Calculated properties

orthorhombic CsNaPd₄Si₄ (cesium sodium palladium silicide) (Amm2, orthorhombic), (100) facet by r²SCAN -> WF 1.29 eV
doped Si layer (d = 20 nm, N_P = 6×10²⁰ cm⁻³) on a substrate with N_B = 1×10¹⁸ cm⁻³ after t = 0.0016 s at T = 1250 °C by VASP (r2SCAN) with the Fermi model -> drive-in 10.2 nm, sheet resistance 207 Ω/sq, junction abruptness 0.957 nm/decade, active surface dopant concentration Ns 33.1 10¹⁹ cm⁻³